Computed values

F-terminated α-cristobalite SiO$_2$(101) (4.9 F nm⁻²), etch step (*O)SiF3 + HF(g) + NH3(g) → *OH + NH3(g) + SiF4(g) (HF breaking the last Si-O back bond, with NH3 as the proton's relay; once the site has reacted with 2 HF), in-plane cell area of 1.63 nm²
functional: transition-state theory on rev-vdW-DF2//r²SCAN+rVV10
remark: r2SCAN+rVV10 missed its lab check on barriers; a barrierless path may exist; a higher saddle may lie on the way; the products lie above the transition state; the saddle covers only a later part of the step
log₁₀[k(25 °C)/s⁻¹] for crossing the barrier from the path's starting point: 6.6
log₁₀[k(250 °C)/s⁻¹] for crossing the barrier from the path's starting point: 9.3
log₁₀[k(600 °C)/s⁻¹] for crossing the barrier from the path's starting point: 10.8